Calculated properties

In$_2$Cd$_2$Te$_5$ [P2$_1$]; r²SCAN+rVV10; ρ: 5.76 g/cm3; decomposition energy ΔE$_d$ (compound minus competing phases): 8 meV atom⁻¹; cohesive energy (E$_{coh}$): 2.75 eV per atom